Simulation summary

- Li₂HfN₂ [P-3m1, No. 164], (10-11) facet, 5.0 Å film: PBE0@PBE ionization energy 3.7 eV
- WSeTe [P63mc], sheet, 3 layers: DFT (PBE) (remark: doubtful) ionization energy 5.3 eV